First-principles data

Within r2SCAN shifted to the HSE06 gap, monoclinic Sr2YbOsO6 [P2_1/c] is found to have a computed offset of the absorption onset above the band gap of 0.23 eV, an E_onset (direct absorption, α = 10/μm) of 2.41 eV, an α at 589 nm (direct transitions only) of 0.00 per μm and a photovoltaic efficiency limit of a 0.5 μm film from direct optical transitions of 12.9 %.